First-principles data

At the PBEsol level, HfZr2Tl6Ga3 (space group Fmmm) shows a mean interatomic distance between hafnium and its 12 nearest neighbouring atoms of 3.123 Å.
At the r²SCAN level, LuHf₂In₅ (space group Cmmm, orthorhombic) shows a mean interatomic distance between hafnium and its 12 nearest neighbouring atoms of 3.172 Å.
At the r²SCAN level, HfTiPt₃Ni₃ (space group Fmmm, orthorhombic) shows a mean interatomic distance between hafnium and its 12 nearest neighbouring atoms of 2.708 Å.
According to PBEsol, Hf₃TiV₂Si₄Ge₂ (space group Pmm2, orthorhombic) has a mean interatomic distance between hafnium and its 12 nearest neighbouring atoms of 2.869 Å.